First-principles data

Crystal  Symmetry  System  Method  Calculated bandgap energy [eV]  observed
HfZr4Au  P4/mmm  -  DFT-HSE06  0.00  -
Ni5BiTe2  I4/mmm  -  DFT-HSE06  0.00  -
TiP2O6F2  P-3m1  under biaxial strain of +0.75% in the (0001) plane  DD-RSH-CAM  6.63  -
CsAgHfF6  P312  shear strain of +4.5% between the [1-100] and [11-20] directions  rSCAN  3.87  -
CaBiAsO6  P312  -0.5% biaxial strain in the (11-20) plane  DFT (LDA)  1.59  -
GaAl3As3Bi  R3m  -  DFT-HSE06  0.89  -
Nb2O5  C2/m  ε_[100] = +1.6%, uniaxial  DFT-HSE06  4.00  unstrained Nb2O5 (phase not stated): band gap 3.49 eV
TiNiGe half-Heusler  -  -  rSCAN  0.75  -
ordered In0.4Ga0.2Al0.4Sb  Imm2  -  DFT-HSE06  0.99  -
Au3Cd  Pm-3m  -  MS-B86bl  0.00  -
SrSc2HfO6  R3  -  DFT-r2SCAN  5.08  -
PtS2Cl2  C2/m  ε_[010] = +1.6%, uniaxial  DD-PBE0  1.15  -